## Ti4VBi2 in I4/mcm, (101) surface, 11.4 Å film
DFT-PBEsol results
electronic density of states near the Fermi level (within about 0.2 eV): 0.916 states/eV per atom
spin polarization near EF: 16.05 %
maximum spin magnetic moment on a single atom: 0.493 μB

## cubic Co₂Nb in Fd3̄m, no. 227, Fe_Nb, substitution level 1/8
DFT-r2SCAN results
remark: doubtful: the cells may be in different spin or electronic states, so their differences needn't come from the stated change
electronic density of states near the Fermi level (within about 0.4 eV): 1.037 states/eV per atom
net spin magnetization integrated over the cell: 29.15 μB

## monoclinic AuLa₄Br₅ in C2/m, no. 12, (010) face, 8.1 Å thick film
DFT-r2SCAN results
electronic density of states near the Fermi level (within about 0.2 eV): 0.613 states/eV per atom

## FeSi2 in Cmce, Li substituting for Si (site 1 of 2), 1 in 16
DFT-r2SCAN results
remark: doubtful: the moment doesn't fit the electron count, so bands are partly filled on this k-mesh
net spin magnetization integrated over the cell: 2.852 μB
maximum spin magnetic moment on a single atom: 1.560 μB

## monoclinic Ga₅N₂P₂Sb in Cm, no. 8, neutral Ga_N (1-fold site), 30-atom supercell
DFT (LDA) results
remark: doubtful: a label or description may not fit the structure that was computed
electronic density of states near the Fermi level (within about 0.4 eV): 0.172 states/eV per atom

## tetragonal AgLaMgSi₂ in I4̄m2, no. 119, (100) face, 8.5 Å thick film
PBEsol+D3 results
WF: 3.74 eV

## monoclinic ordered Ba₀.₅Sr₁.₅SH₂ in Cm, no. 8
SOGGA11-X results
remark: doubtful: it includes the strain energy of another functional's geometry
ΔH_mix relative to Ba₂SH₂ (P3̄m1) and Sr₂SH₂ (P3̄m1): 12.89 meV per atom

## monoclinic ordered Ag₂Te₀.₅SeS₁.₅ in C2/m, no. 12
PET-OMat-S (machine-learned potential) results
bulk modulus K: 66 GPa

## tetragonal ordered CdS₀.₄Se₀.₆ in I4̄m2, no. 119, (100) face, 6.3 Å thick film
DFT-r2SCAN results
E_vac − E_CBM: 3.99 eV

## tetragonal AlFe₂Cr in P4/mmm, no. 123, Ti_Cr, substitution level 1/8
DFT-PBEsol results
a-axis lattice constant: 2.781 Å
c-axis lattice parameter: 5.708 Å
mean dopant–neighbour distance over the 8 closest atoms: 2.423 Å
ΔV/V (per-atom volumes): 1.115 %

## orthorhombic BiCu₆SbSe₈ in Amm2, no. 38
DFT-r2SCAN results
avg. distance from Bi to its 4 NNs: 2.802 Å

## hexagonal AlHg₂ZnSr₂ in P6̄m2, no. 187
DFT-r2SCAN results
E_f: -0.42 eV atom⁻¹

## CaIr4Si2 in P42/mnm
WC results
electronic density of states near the Fermi level (within about 0.4 eV): 0.662 states/eV per atom

## CaCo2P2 in P4/nmm, (100) surface, 3.8 Å film
DFT-PBEsol results
surface energy per unit area: 1.30 J/m2

## rhombohedral TmNaS₂ in R3̄m, no. 166
DFT-PBEsol results
electronic density of states near the Fermi level (within about 0.2 eV): 2.145 states/eV per atom
Fermi-surface average of vF: 0.516 10⁵ m/s
spin polarization near EF: -94.05 %
maximum spin magnetic moment on a single atom: 1.669 μB

## tetragonal AlAg₂BSe₄ in I4̄, no. 82, (100) face, 5.8 Å thick film
DFT-r2SCAN results
remark: doubtful: it includes the strain energy of another functional's geometry
surface energy per unit area: 0.55 J/m2

## trigonal ScYRb₂S₄ in P3̄m1, no. 164, (112̄0) face, 9.8 Å thick film
DFT-HSE06 results
average nearest-neighbor distance: 2.736 Å
film thickness (nucleus to nucleus): 9.079 Å
shortest nearest-neighbor distance: 2.436 Å

## tetragonal Ni₂Re₃Mn₃Y₄Si₈ in I4̄2m, no. 121
DFT-HSE06 results
theoretical VBM–CBM gap: 0.00 eV

## epsilon-In₂S₃, (112̄0) face, 6.6 Å thick film
DFT-PBEsol results
E_vac − E_CBM: 5.28 eV

## tetragonal SnGaMg₄ in P4/mmm, no. 123
DFT-r2SCAN results
electronic density of states near the Fermi level (within about 0.2 eV): 0.349 states/eV per atom

## hexagonal Fe₃Si in P6₃/mmc, no. 194, In_Si, 16.7% In doping
DFT-r2SCAN results
electronic density of states near the Fermi level (within about 0.4 eV): 0.587 states/eV per atom
spin polarization near EF: -32.32 %
net spin magnetization integrated over the cell: 44.21 μB
maximum spin magnetic moment on a single atom: 2.576 μB

## Rb4CdCl6 in R-3c, K substituting for Rb (8-fold site), 1 in 16
PET-MAD-S 1.6 (machine-learned potential) results
energy of substitution: 0.08 eV

## monoclinic Sb₆S₂Te₇ in C2/m, no. 12, (110) face, 8.2 Å thick film
HSE12 results
remark: doubtful: it includes the strain energy of another functional's geometry
surface energy per unit area: 0.10 J/m2

## RbNiBr3 in P63/mmc
HISS results
remark: not the ground state
magnetization M: 0.40 μ_B/atom